DFT results

With rev-vdW-DF2, we obtain for the band of the rock of CH3 bonded to Si (mixed with the antisymmetric Si-C stretch of CH3 bonded to Si; the 2nd highest in wavenumber of 3 such; 2 modes per cell) at the reacting site after the step O-H* + SiMe3(NMe2) → O-SiMe3* + HNMe2 on alpha-quartz SiO2(10-10) carrying 7.6 vicinal silanols per square nanometre (1.3 nm² surface cell) (remark: not checked against measurements; the product may have lower forms) an infrared band strength per cell for out-of-plane polarisation of 1.0 km/mol.